## Li$_4$HgP$_2$ [Immm]
r2SCAN+rVV10 results
lowest Γ-point optical vibrational wavenumber: -79 cm-1
maximum phonon frequency ω$_{max}$ at Γ (with NAC): 485 cm-1

## ordered Na$_{0.2}$Li$_{0.8}$I [Cmc2$_1$]
r2SCAN+rVV10 results
lowest Γ-point optical vibrational wavenumber: 26 cm-1
maximum phonon frequency ω$_{max}$ at Γ (with NAC): 330 cm-1

## Zn2PoO3Cl2 [P21/m]
r2SCAN+rVV10 results
lowest Γ-point optical vibrational wavenumber: 31 cm-1
maximum phonon frequency ω$_{max}$ at Γ (with NAC): 722 cm-1
lowest principal static relative permittivity: 8.38

## sodium orthovanadate [Pmn2$_1$]
r2SCAN+rVV10 results
lowest Γ-point optical vibrational wavenumber: 88 cm-1
maximum phonon frequency ω$_{max}$ at Γ (with NAC): 908 cm-1